formula & space group & system & method & remark & Zr-91 spin-dipolar hyperfine constant A$_{dip}$ (A∥ = A$_{iso}$ + 2A_dip) [MHz] \\
\hline
monoclinic ZrO2 & P21/c & Ge on Zr's site next to Ge on Zr's site, charge +1, spin 1/2, about Ci symmetry, nucleus: Zr with 7 O at 2.03 to 2.44 Å, 3.92 Å from the atom with the most spin, mean of 2 alike & DD-PBE0 on HSE06 geometries & the isotropic part lacks core polarization & -0.31 \\